(110) c-BP surface, film thickness 14.4 Å
functional: HSE06
calculated electronic band gap: 1.16 eV
measured: bulk BP (adamantine, F-43m): band gap = 2.0 eV (300 K)

(010) Ga2Al3As2Sb3 surface (space group Cm, #8), film thickness 8.5 Å
functional: PBE
calculated electronic band gap: 0.90 eV

MoNi, (101)-oriented film, ~11 Å thick ({111} of the parent cubic lattice), outermost Ni replaced by Co
functional: PBEsol
calculated electronic band gap: 0.00 eV

GeSi3 (space group R3m, #160)
functional: HSE06@PBE
calculated electronic band gap: 1.07 eV